crystal, space group, method, remark, electronic density of states near the Fermi level (within about 0.2 eV) [states/eV per atom]
CuAl7, Pmmm, DFT (LDA), doubtful, 0.374